## hydrogen iodide (HI) (Fm-3m, #225), at a pressure of 1.5 GPa
SCAN results
R at 589 nm: 67.68 %
real part of the complex refractive index at 589 nm: 4.440
absorption index k at 589 nm: 5.035
real part of the complex refractive index at 193 nm: 2.076
absorption index k at 193 nm: 0.072

## YbFCl (P4/nmm, #129), at a pressure of 12 GPa
HSE06+BSE results
R at 589 nm: 10.21 %
real part of the complex refractive index at 589 nm: 1.939

## Ta$_2$MoGe$_2$Si$_4$ (C2, #5), at a pressure of 6 GPa
rVV10 results
R at 589 nm: 54.08 %
real part of the complex refractive index at 589 nm: 5.236
absorption index k at 589 nm: 2.593
real part of the complex refractive index at 193 nm: 1.828
absorption index k at 193 nm: 3.625

## intermetallic Pt$_2$Cu$_3$Au$_3$ (Pm, #6), 43% unlike-species pairs, Pm ordering
GGA-PBEsol results
R at 589 nm: 68.11 %
real part of the complex refractive index at 589 nm: 1.724
absorption index k at 589 nm: 3.768
absorption index k at 193 nm: 1.620

## In$_5$GaP$_3$Sb$_3$ (Pmm2, #25)
r²SCAN results
R at 589 nm: 36.97 %
real part of the complex refractive index at 589 nm: 3.908
real part of the complex refractive index at 193 nm: 1.010
absorption index k at 193 nm: 2.277

## chromium nickel gallium carbide (Cr$_4$NiGaC$_2$) (P-6m2, #187)
GGA-PBEsol results
R at 589 nm: 59.54 %
real part of the complex refractive index at 589 nm: 3.368
absorption index k at 589 nm: 3.770
real part of the complex refractive index at 193 nm: 1.657
absorption index k at 193 nm: 2.871

## YWN3 (Pmc21)
HSE06+BSE results
R at 589 nm: 27.32 %
real part of the complex refractive index at 589 nm: 3.190

## barium scandium tin oxide (Ba$_2$Sc$_2$Sn$_2$O) (I4/mmm, #139)
r²SCAN results
R at 589 nm: 39.19 %
absorption index k at 589 nm: 1.872
real part of the complex refractive index at 193 nm: 1.273
absorption index k at 193 nm: 1.679

## Zn$_2$Pb$_3$S$_3$Se$_2$ (R-3m, #166)
GGA-PBEsol results
R at 589 nm: 49.14 %
real part of the complex refractive index at 589 nm: 4.880
absorption index k at 589 nm: 1.950
real part of the complex refractive index at 193 nm: 1.129
absorption index k at 193 nm: 1.803

## intermetallic TiNi$_4$Al$_5$ (P4/mmm, #123), (001) biaxial strain, ε = -1%
GGA-PBEsol results
R at 589 nm: 51.77 %
real part of the complex refractive index at 589 nm: 2.340
absorption index k at 589 nm: 2.872
real part of the complex refractive index at 193 nm: 1.630
absorption index k at 193 nm: 2.297

## Ca2CoZnO2S2 (P3m1)
HSE06 results
R at 589 nm: 12.56 %
real part of the complex refractive index at 589 nm: 2.098
absorption index k at 589 nm: 0.000
real part of the complex refractive index at 193 nm: 2.693
absorption index k at 193 nm: 0.992

## As$_2$SSe$_2$ (C2/m, #12), at a pressure of 1 GPa
rev-vdW-DF2 results
R at 589 nm: 56.50 %
real part of the complex refractive index at 589 nm: 5.447
absorption index k at 589 nm: 2.920
real part of the complex refractive index at 193 nm: 0.907
absorption index k at 193 nm: 1.765
measured: As2SSe2 (amorphous) at ambient pressure: refractive index 2.7 (at 1550 nm)

## mercury tin selenide (HgSnSe) (P2$_1$/m, #11), fixed HgGeSe cell
r²SCAN results
R at 589 nm: 55.60 %
real part of the complex refractive index at 589 nm: 4.000
absorption index k at 589 nm: 3.323
real part of the complex refractive index at 193 nm: 0.853
absorption index k at 193 nm: 1.625

## Ca$_2$Si$_3$O$_8$ (C2/m, #12)
HSE06+BSE results
R at 589 nm: 8.625 %
real part of the complex refractive index at 589 nm: 1.832

## cesium silver cadmium selenide (CsAgCdSe$_2$) (I-4m2, #119), fixed CsAgCdTe$_2$ cell
GW (G0W0 from r2SCAN) results
R at 589 nm: 17.63 %
real part of the complex refractive index at 589 nm: 2.426
absorption index k at 589 nm: 0.209
real part of the complex refractive index at 193 nm: 2.228
absorption index k at 193 nm: 1.384

## antiperovskite tetracobalt nitride, at a pressure of 8 GPa
r²SCAN results
R at 589 nm: 55.46 %
real part of the complex refractive index at 589 nm: 2.492
absorption index k at 589 nm: 3.191
real part of the complex refractive index at 193 nm: 1.517
absorption index k at 193 nm: 1.819

## H$_4$Pb$_2$CuO$_4$Br$_2$ (P4mm, #99), fixed H$_4$Pb$_2$CuO$_4$Cl$_2$ cell
r²SCAN results
R at 589 nm: 14.00 %
real part of the complex refractive index at 589 nm: 2.196
absorption index k at 589 nm: 0.007
real part of the complex refractive index at 193 nm: 2.277
absorption index k at 193 nm: 1.337

## lead mercury telluride (Pb$_3$HgTe$_4$) (P4/mmm, #123), at a pressure of 8 GPa
r²SCAN results
R at 589 nm: 63.66 %
absorption index k at 589 nm: 4.385
real part of the complex refractive index at 193 nm: 1.233
absorption index k at 193 nm: 1.519

## lithium iron lead oxide (LiFePb$_2$O$_6$) (I4/m, #87)
GGA-PBEsol results
R at 589 nm: 36.05 %
real part of the complex refractive index at 589 nm: 2.237
absorption index k at 589 nm: 1.874
real part of the complex refractive index at 193 nm: 1.601
absorption index k at 193 nm: 1.612

## In3Ga4AlAs8 (Pm)
GGA-PBEsol results
R at 589 nm: 39.88 %
real part of the complex refractive index at 589 nm: 4.298
absorption index k at 589 nm: 0.727
real part of the complex refractive index at 193 nm: 1.045
absorption index k at 193 nm: 2.504

## barium aluminum lead sulfide (Ba$_2$AlPbS$_6$) (P4/mmm, #123)
GGA-PBEsol results
R at 589 nm: 17.41 %
real part of the complex refractive index at 589 nm: 2.200
absorption index k at 589 nm: 0.644
real part of the complex refractive index at 193 nm: 1.612
absorption index k at 193 nm: 1.784

## Cr3Si-type Nb$_3$Si, (111) biaxial strain, ε = -1.2%
vdW-DF2 results
R at 589 nm: 58.45 %
real part of the complex refractive index at 589 nm: 3.797
absorption index k at 589 nm: 3.679
real part of the complex refractive index at 193 nm: 1.881
absorption index k at 193 nm: 2.683

## Mn3MoO6 (R-3)
r²SCAN results
remark: doubtful: two programs disagree under PBEsol
R at 589 nm: 10.47 %
real part of the complex refractive index at 589 nm: 1.684
absorption index k at 589 nm: 0.566
absorption index k at 193 nm: 1.156

## BaGe$_2$O$_3$ (C2/c, #15), at a pressure of 2 GPa
G0W0+BSE results
R at 589 nm: 16.45 %
real part of the complex refractive index at 589 nm: 2.364